Relaxed structures from a DFT study of Al on Si's site next to C on Si's site in Si3N4 (P63/m)

They can include metastable forms and reference structures, such as a clean host or a free molecule. Learned potentials proposed many of the starting structures, and made any amorphous part.

A periodic cell (AlCN96Si70, net moment 1 μB), relaxed in HSE06:
168
Lattice="0 -13.1593 0 11.3963 -6.5797 0 -3.7988 6.5797 11.6104" pbc="T T T"
N 4.683 -8.509 0.396
Si 6.227 -7.686 0.648
N 8.631 -15.325 0.73
Si 5.4 -14.717 0.724
Si 10.037 -14.31 0.72
N 5.287 -13.004 0.726
N 1.354 -11.213 0.722
N 8.969 -11.189 0.732
Si -0.207 -10.483 0.718
Si 7.383 -10.493 0.724
N 0.031 -8.768 0.665
N 7.568 -8.772 0.716
Si 1.615 -8.073 0.746
Si 9.174 -8.103 0.732
N 1.399 -6.358 0.712
N 9.013 -6.378 0.724
N 5.177 -4.606 0.716
Si 3.586 -3.919 0.724
N 1.005 -2.211 0.742
N 3.798 -2.208 0.725
Si 2.401 -1.191 0.737
N 3.804 -11.054 2.011
Al 4.012 -9.228 2.051
N 6.169 -6.803 2.142
N 10.376 -17.549 2.17
Si 7.816 -15.842 2.177
N 6.223 -15.165 2.181
N 2.358 -13.403 2.183
N 9.998 -13.37 2.177
Si 5.188 -12.036 2.156
Si 2.217 -11.671 2.153
Si 9.802 -11.647 2.186
N 6.566 -10.969 2.173
N 10.02 -8.553 2.179
N 2.359 -8.508 2.179
Si 1.374 -5.431 2.185
Si 8.986 -5.426 2.173
Si 6.005 -5.072 2.168
N -0.007 -4.395 2.196
N 2.782 -4.42 2.177
N 7.6 -4.399 2.172
Si 0.203 -2.685 2.201
N 8.61 -15.329 3.629
Si 5.389 -14.691 3.626
Si 10.015 -14.315 3.633
N 5.22 -12.966 3.623
N 1.385 -11.2 3.61
N 8.966 -11.194 3.636
Si -0.199 -10.487 3.621
Si 7.381 -10.475 3.629
N -0.011 -8.774 3.639
N 4.859 -8.757 3.634
N 7.614 -8.766 3.626
Si 1.581 -8.091 3.623
Si 9.197 -8.095 3.633
Si 6.214 -7.744 3.619
N 1.387 -6.363 3.645
N 9.019 -6.372 3.625
N 5.172 -4.623 3.623
Si 3.588 -3.917 3.629
N 3.796 -2.203 3.633
Si 2.41 -1.169 3.641
N 1.011 -2.193 3.665
N 3.805 -10.967 5.043
Si 4.025 -9.238 5.037
Si 5.184 -12.005 5.068
Si 2.215 -11.641 5.066
N 6.593 -10.995 5.085
N 2.427 -8.541 5.075
N -1.415 -6.783 5.085
N 6.216 -6.776 5.072
Si 1.374 -5.424 5.094
Si 8.981 -5.421 5.074
Si -1.596 -5.061 5.092
Si 6.013 -5.062 5.076
N -0.006 -4.385 5.133
N 2.776 -4.404 5.086
N 7.602 -4.381 5.078
Si 0.21 -2.674 5.132
Si 7.808 -2.668 5.081
N -1.367 -1.962 5.091
N 6.22 -1.975 5.083
N 2.379 -0.214 5.091
N -1.01 2.171 5.074
N 8.611 -15.326 6.536
N 5.209 -12.951 6.527
N 1.38 -11.187 6.521
Si -0.205 -10.484 6.523
Si 7.392 -10.487 6.536
N 0.002 -8.769 6.534
N 4.815 -8.75 6.519
N 7.594 -8.773 6.534
Si 1.597 -8.098 6.527
Si 9.174 -8.091 6.523
Si -1.378 -7.73 6.536
Si 6.214 -7.732 6.517
N 1.4 -6.367 6.549
N 9.007 -6.37 6.527
N 5.166 -4.616 6.529
Si 3.586 -3.904 6.533
N 3.793 -2.19 6.535
Si 5.384 -1.516 6.528
Si 2.413 -1.153 6.548
N 8.984 -11.182 6.554
N 1.007 -2.174 6.615
Si 5.186 -12.004 7.979
N 3.807 -10.965 7.975
N 6.587 -10.979 7.99
Si 4.02 -9.247 7.969
N 2.43 -8.558 7.977
N -1.402 -6.782 7.993
N 6.203 -6.786 7.977
Si 1.388 -5.427 8.004
Si -1.586 -5.06 8.011
Si 6.005 -5.064 7.978
N 2.771 -4.386 7.99
N 7.593 -4.388 7.976
Si 7.797 -2.675 7.98
N -1.396 -1.962 7.98
N 6.209 -1.976 7.983
N 2.382 -0.198 7.991
Si -2.421 1.161 7.973
Si 2.212 1.534 7.973
N -1.015 2.172 7.975
N 0.012 -4.363 8.111
Si 0.171 -2.636 8.081
Si 7.394 -10.487 9.443
N -0.003 -8.775 9.432
N 4.838 -8.744 9.421
Si 1.595 -8.118 9.429
Si -1.394 -7.753 9.437
Si 6.239 -7.727 9.43
N 1.441 -6.393 9.434
N 5.169 -4.608 9.43
Si 3.585 -3.913 9.442
N 3.764 -2.192 9.435
Si -2.189 -1.495 9.421
Si 5.373 -1.521 9.432
N -2.39 0.216 9.431
N 5.212 0.203 9.428
N 1.379 1.987 9.424
Si -0.212 2.673 9.427
N -2.795 4.389 9.43
N 7.634 -8.768 9.464
N -2.423 -4.616 9.454
Si 2.432 -1.101 9.46
N 0.859 -1.959 9.607
C 0.193 -1.95 10.845
Si 5.181 -12.008 10.882
N 6.578 -10.983 10.882
N 3.828 -10.938 10.88
Si 4.037 -9.234 10.879
N 2.431 -8.583 10.876
N -1.486 -6.847 10.895
N 6.194 -6.779 10.881
Si 1.412 -5.468 10.9
Si -1.616 -5.125 10.904
Si 6 -5.059 10.886
N -0.014 -4.513 10.918
N 2.788 -4.417 10.887
N 7.585 -4.384 10.88
Si 7.793 -2.673 10.89
N 6.203 -1.977 10.886
N -1.189 -1.863 10.864
N 2.502 -0.12 10.857
Si -2.429 1.17 10.881
Si 2.236 1.582 10.873
N -1.018 2.169 10.878

A periodic cell (AlCN96Si70, charge -1), relaxed in HSE06:
168
Lattice="0 -13.1593 0 11.3963 -6.5797 0 -3.7988 6.5797 11.6104" pbc="T T T"
N 8.618 -15.341 0.731
Si 5.386 -14.677 0.735
Si 10.022 -14.324 0.73
N 5.232 -12.947 0.739
N 1.376 -11.192 0.728
N 8.97 -11.187 0.735
Si -0.218 -10.507 0.738
Si 7.384 -10.473 0.734
N 0 -8.79 0.728
N 4.809 -8.75 0.703
N 7.577 -8.765 0.721
Si 1.592 -8.106 0.715
Si 6.201 -7.708 0.705
N 1.401 -6.376 0.721
N 9.012 -6.385 0.725
N 5.179 -4.562 0.708
Si 3.587 -3.897 0.72
N 3.781 -2.179 0.726
Si 2.394 -1.147 0.738
Si 9.157 -8.099 0.811
N 0.964 -2.141 0.759
N 6.21 -6.727 2.074
N 10.378 -17.612 2.191
Si 7.823 -15.849 2.188
N 6.233 -15.14 2.18
N 2.396 -13.356 2.18
N 10.01 -13.375 2.176
Si 5.212 -11.984 2.191
Si 9.813 -11.653 2.18
Si 2.23 -11.63 2.175
N 3.817 -10.967 2.162
N 6.607 -10.945 2.203
Si 4.037 -9.24 2.189
N 2.432 -8.547 2.166
Si 8.972 -5.503 2.202
Si 1.373 -5.412 2.171
Si 6.016 -5.056 2.158
N -0.008 -4.362 2.173
N 2.785 -4.405 2.173
N 7.627 -4.403 2.206
Si 0.154 -2.632 2.224
N 9.957 -8.479 2.346
N 8.624 -15.326 3.636
Si 5.404 -14.68 3.636
Si 10.031 -14.317 3.634
N 5.237 -12.952 3.632
N 8.988 -11.26 3.631
N 1.393 -11.18 3.625
Si -0.204 -10.505 3.626
Si 7.485 -10.415 3.631
N 0.006 -8.786 3.627
N 4.838 -8.786 3.622
N 7.879 -8.733 3.627
Si 1.599 -8.098 3.62
C 9.186 -8.108 3.627
Al 6.343 -7.692 3.624
N 9.003 -6.555 3.627
N 1.395 -6.366 3.624
N 5.186 -4.601 3.627
Si 3.602 -3.911 3.626
N 1.035 -2.166 3.625
N 3.809 -2.19 3.629
Si 2.433 -1.149 3.625
N -1.439 -1.899 4.908
Si 0.154 -2.632 5.027
Si 5.213 -11.985 5.073
Si 2.23 -11.63 5.074
N 3.817 -10.967 5.092
N 6.607 -10.946 5.059
Si 4.038 -9.241 5.055
N 2.433 -8.546 5.074
N -1.387 -6.795 5.093
Si 8.972 -5.502 5.052
Si 1.373 -5.411 5.077
Si -1.584 -5.074 5.083
Si 6.017 -5.055 5.096
N -0.009 -4.362 5.078
N 2.785 -4.406 5.079
N 7.627 -4.401 5.057
Si 7.823 -2.689 5.084
N 6.233 -1.981 5.093
N 2.396 -0.196 5.068
N -1.019 2.128 5.062
N 6.211 -6.727 5.175
Si 9.157 -8.099 6.443
N 8.615 -15.338 6.545
N 5.234 -12.949 6.526
N 1.376 -11.19 6.52
N 8.969 -11.19 6.529
Si -0.217 -10.506 6.514
Si 7.383 -10.474 6.528
N 0 -8.788 6.526
N 4.812 -8.752 6.539
N 7.578 -8.766 6.534
Si 1.592 -8.104 6.521
Si -1.375 -7.744 6.54
Si 6.203 -7.708 6.543
N 1.399 -6.374 6.527
N 9.013 -6.384 6.529
N 5.18 -4.561 6.547
Si 3.587 -3.897 6.532
N 3.781 -2.18 6.531
N 0.964 -2.142 6.491
Si 5.386 -1.52 6.541
Si 2.393 -1.147 6.51
N -1.4 -1.981 7.921
Si 5.181 -12.011 7.984
N 3.798 -10.973 7.989
N 6.579 -10.988 7.983
Si 4.008 -9.254 7.979
N 2.42 -8.55 7.982
N -1.414 -6.788 7.989
N 6.172 -6.778 8.014
Si 1.375 -5.428 7.981
Si -1.596 -5.062 7.981
Si 6 -5.057 7.989
N -0.005 -4.389 7.974
N 2.774 -4.404 7.982
N 7.595 -4.389 7.983
Si 0.187 -2.67 7.951
Si 7.799 -2.674 7.995
N 6.215 -1.969 8.007
N 2.376 -0.204 7.963
Si -2.424 1.148 7.97
Si 2.206 1.521 7.973
N -1.022 2.169 7.973
Si 7.38 -10.488 9.437
N -0.01 -8.771 9.433
N 4.808 -8.759 9.441
N 7.587 -8.774 9.434
Si 1.585 -8.1 9.434
Si -1.391 -7.734 9.443
Si 6.206 -7.734 9.445
N 1.406 -6.375 9.436
N -2.43 -4.611 9.433
N 5.167 -4.604 9.445
Si 3.58 -3.905 9.438
N 0.998 -2.174 9.404
N 3.785 -2.192 9.432
Si -2.218 -1.526 9.396
Si 2.402 -1.153 9.411
N -2.389 0.2 9.422
N 5.207 0.2 9.441
N 1.369 1.978 9.421
Si -0.217 2.673 9.425
Si 5.378 -1.525 9.47
N -2.798 4.41 9.455
N 2.369 -0.2 10.845
Si 5.173 -12.012 10.893
N 3.795 -10.971 10.892
N 6.578 -10.995 10.89
Si 4.003 -9.256 10.892
N 2.42 -8.546 10.888
N -1.42 -6.784 10.891
N 6.185 -6.787 10.897
Si 1.381 -5.427 10.892
Si -1.593 -5.059 10.885
Si 6.002 -5.061 10.893
N -0.002 -4.391 10.875
N 2.779 -4.405 10.89
N 7.595 -4.389 10.886
Si 0.205 -2.672 10.871
Si 7.786 -2.67 10.91
N -1.383 -1.972 10.857
N 6.199 -1.981 10.943
Si -2.422 1.149 10.877
Si 2.2 1.522 10.876
N -1.025 2.177 10.879

A periodic cell (AlCN96Si70, charge -2, net moment 1 μB), relaxed in HSE06:
168
Lattice="0 -13.1593 0 11.3963 -6.5797 0 -3.7988 6.5797 11.6104" pbc="T T T"
N 8.602 -15.359 0.731
Si 5.399 -14.678 0.727
Si 9.994 -14.328 0.739
N 5.197 -12.955 0.721
N 1.358 -11.193 0.721
N 8.979 -11.182 0.739
Si -0.23 -10.493 0.731
Si 7.384 -10.479 0.733
N -0.015 -8.779 0.729
N 7.594 -8.768 0.697
N 4.823 -8.721 0.722
Si 1.578 -8.105 0.731
Si 9.191 -8.113 0.717
Si 6.233 -7.678 0.679
N 1.417 -6.381 0.743
N 9.036 -6.392 0.698
N 5.335 -4.625 0.744
N 1.032 -2.182 0.722
N 3.825 -2.222 0.731
Si 2.444 -1.178 0.727
Si 3.705 -3.964 0.811
C 6.283 -5.174 1.702
N 6.265 -6.564 1.976
N 7.494 -4.465 2.035
N 10.329 -17.567 2.175
Si 7.743 -15.899 2.16
N 6.222 -15.101 2.175
N 2.38 -13.361 2.161
N 9.972 -13.373 2.182
Si 5.174 -12.004 2.179
Si 2.209 -11.635 2.167
Si 9.808 -11.645 2.191
N 3.795 -10.96 2.154
N 6.576 -10.987 2.173
Si 4.012 -9.231 2.186
N 2.4 -8.565 2.173
N 10.039 -8.543 2.164
Si 8.925 -5.454 2.154
Si 1.407 -5.423 2.197
N 0.009 -4.395 2.184
N 2.812 -4.425 2.214
Si 0.216 -2.678 2.174
N 8.602 -15.387 3.598
Si 5.364 -14.707 3.631
Si 9.988 -14.338 3.619
N 5.194 -12.958 3.623
N 1.358 -11.19 3.613
N 8.954 -11.21 3.628
Si -0.236 -10.499 3.627
Si 7.381 -10.439 3.62
N -0.017 -8.783 3.629
N 7.631 -8.77 3.591
N 4.771 -8.719 3.608
Si 1.58 -8.104 3.633
Si 9.177 -8.106 3.62
Al 6.224 -7.543 3.579
N 1.397 -6.379 3.645
N 8.997 -6.37 3.624
N 1.003 -2.168 3.626
N 3.76 -2.165 3.629
Si 2.402 -1.142 3.62
Si 3.63 -3.911 3.695
N 5.149 -4.462 3.811
Si 4.023 -9.223 5.048
Si 5.175 -11.998 5.066
Si 2.208 -11.622 5.067
N 3.796 -10.953 5.071
N 6.575 -10.975 5.073
N 2.408 -8.557 5.087
N -1.435 -6.802 5.072
Si 1.363 -5.419 5.095
Si 8.946 -5.424 5.084
Si -1.615 -5.073 5.073
Si 5.974 -5.006 5.104
N -0.03 -4.395 5.083
N 2.71 -4.364 5.129
N 7.607 -4.363 5.108
Si 0.204 -2.68 5.077
Si 7.799 -2.672 5.073
N -1.368 -1.958 5.081
N 6.245 -1.914 5.084
N 2.366 -0.188 5.068
N -1.02 2.161 5.087
N 6.226 -6.692 5.19
N 8.618 -15.332 6.53
N 5.203 -12.944 6.525
N 1.373 -11.179 6.522
N 8.956 -11.199 6.531
Si -0.217 -10.491 6.535
Si 7.377 -10.469 6.522
N -0.006 -8.776 6.539
N 7.597 -8.763 6.546
N 4.82 -8.739 6.525
Si 1.586 -8.102 6.534
Si 9.184 -8.093 6.527
Si -1.383 -7.738 6.53
Si 6.221 -7.692 6.531
N 1.389 -6.38 6.543
N 9.027 -6.37 6.545
Si 3.594 -3.904 6.542
N 1.012 -2.17 6.527
N 3.797 -2.179 6.526
Si 5.392 -1.511 6.525
Si 2.416 -1.15 6.506
N 5.176 -4.567 6.62
Si 5.183 -12.002 7.972
N 3.807 -10.961 7.965
N 6.581 -10.979 7.982
Si 4.022 -9.244 7.967
N 2.431 -8.544 7.984
N -1.406 -6.786 7.982
N 6.202 -6.783 8.022
Si 1.38 -5.424 7.987
Si -1.593 -5.062 7.976
Si 6.011 -5.062 8.015
N -0.004 -4.387 7.979
N 2.776 -4.405 8.002
N 7.609 -4.388 8.011
Si 0.209 -2.673 7.976
Si 7.815 -2.678 7.978
N -1.375 -1.972 7.984
N 6.24 -1.958 7.976
N 2.39 -0.201 7.953
Si -2.41 1.153 7.995
Si 2.218 1.525 7.963
N -1.006 2.174 8.004
Si 7.392 -10.483 9.43
N 0.009 -8.775 9.441
N 4.824 -8.75 9.428
N 7.605 -8.771 9.447
Si 1.599 -8.098 9.436
Si -1.369 -7.736 9.434
Si 6.223 -7.731 9.448
N 1.403 -6.374 9.438
N -2.424 -4.619 9.432
Si 3.598 -3.917 9.443
N 1.018 -2.175 9.424
N 3.808 -2.202 9.412
Si -2.202 -1.517 9.438
Si 5.399 -1.527 9.424
Si 2.427 -1.163 9.392
N 5.225 0.197 9.418
N 1.401 1.982 9.414
N -2.768 4.401 9.433
N 5.186 -4.61 9.474
N -2.365 0.208 9.452
Si -0.184 2.664 9.458
N 3.837 -10.969 10.826
N 2.412 -0.208 10.808
Si 5.198 -12.016 10.869
N 6.591 -10.99 10.876
Si 4.02 -9.259 10.874
N 2.441 -8.539 10.881
N -1.395 -6.79 10.888
N 6.186 -6.791 10.907
Si 1.377 -5.423 10.889
Si -1.59 -5.063 10.887
Si 6.028 -5.063 10.91
N -0.001 -4.379 10.883
N 2.782 -4.41 10.891
N 7.631 -4.396 10.899
Si 0.22 -2.66 10.891
Si 7.822 -2.68 10.885
N -1.375 -1.973 10.89
N 6.235 -1.984 10.874
Si -2.369 1.154 10.912
Si 2.257 1.509 10.855
N -0.928 2.132 10.937

A periodic cell (AlCN96Si70, net moment 1 μB), relaxed in DD-r2SCAN (24.8% exact exchange):
168
Lattice="0 -13.1054 0 11.3496 -6.5527 0 -3.7832 6.5527 11.5686" pbc="T T T"
N 4.662 -8.477 0.394
Si 6.199 -7.654 0.645
N 8.592 -15.261 0.724
Si 5.375 -14.65 0.719
Si 9.993 -14.25 0.715
N 5.26 -12.942 0.72
N 1.352 -11.164 0.716
N 8.933 -11.141 0.727
Si -0.204 -10.438 0.714
Si 7.354 -10.446 0.72
N 0.03 -8.729 0.661
N 7.536 -8.733 0.711
Si 9.135 -8.064 0.727
Si 1.606 -8.036 0.742
N 1.393 -6.328 0.708
N 8.974 -6.346 0.719
N 5.156 -4.586 0.711
Si 3.572 -3.9 0.719
N 0.998 -2.2 0.736
N 3.781 -2.195 0.72
Si 2.388 -1.184 0.732
N 3.787 -11.005 2.011
Al 3.991 -9.189 2.045
Si 5.164 -11.979 2.148
Si 2.21 -11.62 2.145
N 6.143 -6.774 2.132
N 10.335 -17.473 2.16
Si 7.779 -15.773 2.167
N 6.194 -15.097 2.17
N 2.347 -13.346 2.173
N 9.956 -13.314 2.166
Si 9.762 -11.599 2.175
N 6.541 -10.92 2.163
N 2.346 -8.47 2.169
N 9.976 -8.514 2.169
Si 1.369 -5.404 2.175
Si 8.95 -5.399 2.163
Si 5.98 -5.051 2.158
N -0.008 -4.374 2.185
N 2.771 -4.397 2.167
N 7.567 -4.377 2.161
Si 0.199 -2.671 2.191
N 8.571 -15.264 3.614
Si 5.364 -14.624 3.61
Si 9.971 -14.255 3.617
N 5.198 -12.907 3.608
N 1.379 -11.152 3.596
N 8.93 -11.146 3.62
Si -0.197 -10.441 3.606
Si 7.352 -10.43 3.613
N -0.012 -8.735 3.623
N 4.836 -8.718 3.62
N 7.582 -8.727 3.611
Si 1.573 -8.052 3.608
Si 9.156 -8.057 3.617
Si 6.186 -7.711 3.604
N 1.38 -6.332 3.629
N 8.98 -6.34 3.609
N 5.152 -4.602 3.608
Si 3.575 -3.898 3.614
N 1.003 -2.183 3.649
N 3.78 -2.19 3.617
Si 2.397 -1.163 3.625
Si 5.163 -11.951 5.048
Si 2.206 -11.593 5.046
N 3.788 -10.919 5.027
Si 4.004 -9.198 5.018
N 6.566 -10.945 5.064
N 2.413 -8.502 5.055
N -1.41 -6.754 5.064
N 6.19 -6.748 5.052
Si 1.369 -5.396 5.072
Si 8.944 -5.394 5.053
Si -1.59 -5.04 5.071
Si 5.988 -5.041 5.055
N -0.007 -4.364 5.111
N 2.766 -4.382 5.065
N 7.569 -4.36 5.058
Si 0.205 -2.66 5.11
Si 7.772 -2.654 5.06
N -1.365 -1.95 5.07
N 6.191 -1.964 5.062
N 2.368 -0.212 5.07
N -1.006 2.166 5.053
N 8.573 -15.262 6.51
N 5.187 -12.893 6.502
N 1.374 -11.139 6.495
N 8.948 -11.135 6.527
Si -0.203 -10.438 6.497
Si 7.362 -10.442 6.509
N 0 -8.73 6.508
N 4.792 -8.712 6.494
N 7.562 -8.734 6.508
Si 1.588 -8.059 6.501
Si 9.135 -8.053 6.497
Si -1.375 -7.698 6.51
Si 6.185 -7.699 6.491
N 1.393 -6.336 6.523
N 8.969 -6.339 6.501
N 5.146 -4.595 6.503
Si 3.573 -3.885 6.507
N 3.776 -2.178 6.509
Si 5.36 -1.505 6.502
Si 2.4 -1.148 6.521
N 0.999 -2.164 6.588
Si 5.164 -11.95 7.948
N 3.79 -10.917 7.945
Si 4 -9.206 7.938
N 2.417 -8.519 7.946
N 6.176 -6.757 7.946
Si 5.98 -5.043 7.947
N 7.561 -4.367 7.945
Si 7.761 -2.661 7.949
N -1.394 -1.951 7.948
Si -2.41 1.161 7.942
Si 2.203 1.527 7.943
N -1.01 2.167 7.944
N 6.559 -10.929 7.958
N -1.397 -6.754 7.962
Si 1.383 -5.399 7.972
Si -1.58 -5.039 7.978
N 2.76 -4.364 7.959
Si 0.166 -2.624 8.048
N 6.18 -1.964 7.952
N 2.371 -0.197 7.96
N 0.01 -4.344 8.078
Si 7.364 -10.44 9.405
N -0.004 -8.736 9.395
N 4.814 -8.707 9.386
N 7.601 -8.729 9.426
Si 1.587 -8.079 9.392
Si -1.392 -7.721 9.4
Si 6.209 -7.694 9.394
N 1.435 -6.362 9.396
N -2.415 -4.596 9.415
N 5.148 -4.587 9.394
Si 3.571 -3.893 9.405
N 3.748 -2.179 9.398
Si -2.183 -1.484 9.384
Si 5.35 -1.509 9.395
Si 2.42 -1.095 9.423
N -2.381 0.22 9.394
N 5.189 0.208 9.392
N 1.374 1.981 9.388
Si -0.21 2.665 9.391
N -2.786 4.373 9.394
N 0.854 -1.951 9.568
Si 5.161 -11.953 10.84
N 3.811 -10.891 10.838
N 6.553 -10.934 10.841
Si 4.016 -9.193 10.837
N 2.418 -8.541 10.834
N 6.167 -6.751 10.839
Si 5.975 -5.038 10.844
N 2.778 -4.394 10.845
N 7.553 -4.364 10.839
Si 7.758 -2.659 10.848
N 6.175 -1.965 10.844
N -1.19 -1.855 10.822
C 0.189 -1.941 10.804
N 2.488 -0.12 10.816
Si -2.419 1.169 10.839
Si 2.226 1.575 10.832
N -1.013 2.165 10.837
N -1.481 -6.818 10.853
Si 1.412 -5.443 10.856
Si -1.617 -5.104 10.859
N -0.016 -4.496 10.86

A periodic cell (AlCN96Si70, charge -1), relaxed in DD-r2SCAN (24.8% exact exchange):
168
Lattice="0 -13.1054 0 11.3496 -6.5527 0 -3.7832 6.5527 11.5686" pbc="T T T"
N 8.582 -15.278 0.728
Si 5.364 -14.613 0.732
Si 9.981 -14.267 0.728
N 5.211 -12.891 0.736
N 1.374 -11.146 0.725
N 8.936 -11.142 0.732
Si -0.213 -10.463 0.735
Si 7.358 -10.43 0.731
N 0.001 -8.753 0.726
N 4.788 -8.715 0.701
N 7.548 -8.729 0.718
Si 1.586 -8.069 0.713
Si 6.175 -7.678 0.703
N 8.976 -6.355 0.722
N 1.397 -6.346 0.718
N 5.161 -4.543 0.705
Si 3.576 -3.88 0.718
N 3.767 -2.169 0.724
Si 2.385 -1.143 0.735
Si 9.12 -8.062 0.806
N 0.961 -2.133 0.755
N 6.185 -6.701 2.066
N 10.339 -17.537 2.183
Si 7.79 -15.783 2.18
N 6.207 -15.076 2.172
N 2.387 -13.302 2.172
N 9.97 -13.321 2.168
Si 5.193 -11.932 2.183
Si 2.223 -11.584 2.167
Si 9.774 -11.607 2.172
N 3.802 -10.921 2.155
N 6.583 -10.899 2.194
Si 4.018 -9.201 2.181
N 2.42 -8.51 2.158
Si 8.939 -5.476 2.193
Si 1.371 -5.387 2.163
Si 5.994 -5.037 2.151
N 2.777 -4.384 2.165
N 7.596 -4.383 2.197
N -0.007 -4.344 2.165
Si 0.154 -2.621 2.216
N 9.918 -8.444 2.333
N 8.588 -15.264 3.623
Si 5.382 -14.616 3.623
Si 9.989 -14.259 3.621
N 5.216 -12.896 3.619
N 8.955 -11.211 3.618
N 1.391 -11.134 3.612
Si -0.199 -10.461 3.613
Si 7.457 -10.374 3.618
N 4.816 -8.751 3.609
N 0.008 -8.749 3.614
N 7.843 -8.698 3.614
Si 1.593 -8.062 3.607
C 9.146 -8.073 3.614
Al 6.313 -7.661 3.611
N 8.968 -6.522 3.614
N 1.391 -6.337 3.611
N 5.168 -4.582 3.614
Si 3.591 -3.893 3.613
N 1.03 -2.157 3.612
N 3.795 -2.18 3.615
Si 2.422 -1.145 3.612
N -1.432 -1.891 4.894
N 6.583 -10.9 5.041
Si 4.019 -9.202 5.037
Si 8.939 -5.475 5.035
N 7.597 -4.382 5.039
Si 0.154 -2.621 5.009
N -1.011 2.123 5.044
Si 5.194 -11.933 5.055
Si 2.223 -11.584 5.056
N 3.803 -10.921 5.073
N 2.421 -8.509 5.056
N -1.38 -6.769 5.074
Si 1.37 -5.386 5.059
Si -1.575 -5.054 5.065
Si 5.994 -5.036 5.078
N 2.777 -4.385 5.061
N -0.007 -4.344 5.06
Si 7.789 -2.676 5.066
N 6.206 -1.97 5.075
N 2.387 -0.197 5.05
N 6.186 -6.701 5.156
Si 9.12 -8.061 6.422
N 8.579 -15.275 6.521
N 5.213 -12.893 6.503
N 1.374 -11.144 6.497
N 8.935 -11.144 6.505
Si -0.212 -10.462 6.491
Si 7.357 -10.431 6.504
N 0.001 -8.751 6.502
N 4.791 -8.716 6.515
N 7.549 -8.729 6.511
Si 1.586 -8.067 6.498
Si -1.37 -7.713 6.516
Si 6.177 -7.678 6.519
N 8.976 -6.354 6.506
N 1.394 -6.345 6.504
N 5.162 -4.543 6.523
Si 3.576 -3.88 6.509
N 3.767 -2.17 6.507
N 0.961 -2.134 6.468
Si 5.364 -1.51 6.517
Si 2.384 -1.144 6.487
N -0.004 -4.37 7.945
Si 0.185 -2.658 7.923
N -1.394 -1.97 7.893
N 2.368 -0.205 7.934
Si -2.411 1.147 7.942
Si 2.199 1.513 7.945
N -1.014 2.162 7.944
Si 5.162 -11.958 7.955
N 3.784 -10.927 7.96
N 6.555 -10.94 7.954
Si 3.99 -9.215 7.95
N 2.409 -8.512 7.953
N -1.406 -6.762 7.96
N 6.148 -6.752 7.984
Si 1.372 -5.402 7.952
Si -1.587 -5.042 7.952
Si 5.978 -5.037 7.96
N 2.766 -4.383 7.953
N 7.565 -4.369 7.955
Si 7.766 -2.661 7.966
N 6.189 -1.958 7.977
Si 7.353 -10.445 9.402
N -0.008 -8.734 9.399
N 4.788 -8.724 9.407
N 7.557 -8.737 9.399
Si 1.579 -8.063 9.4
Si -1.386 -7.703 9.409
Si 6.181 -7.703 9.41
N 1.401 -6.345 9.402
N -2.417 -4.592 9.399
N 5.149 -4.585 9.411
Si 3.57 -3.889 9.404
N 0.994 -2.166 9.37
N 3.771 -2.182 9.398
Si -2.208 -1.516 9.362
Si 5.356 -1.515 9.435
Si 2.391 -1.15 9.378
N -2.379 0.203 9.388
N 5.187 0.203 9.407
N 1.367 1.97 9.387
Si -0.212 2.663 9.391
N -2.787 4.392 9.42
N 2.409 -8.509 10.849
Si -1.584 -5.039 10.846
N -0.001 -4.371 10.836
N 7.565 -4.37 10.847
Si 0.203 -2.659 10.832
N -1.379 -1.962 10.819
N 2.361 -0.201 10.806
Si -2.41 1.148 10.838
Si 2.194 1.514 10.837
N -1.017 2.171 10.84
Si 5.155 -11.96 10.854
N 3.781 -10.925 10.852
N 6.554 -10.947 10.85
Si 3.986 -9.217 10.852
N -1.412 -6.757 10.852
N 6.161 -6.761 10.857
Si 1.378 -5.401 10.853
Si 5.979 -5.042 10.854
N 2.77 -4.385 10.851
Si 7.753 -2.658 10.871
N 6.173 -1.97 10.903
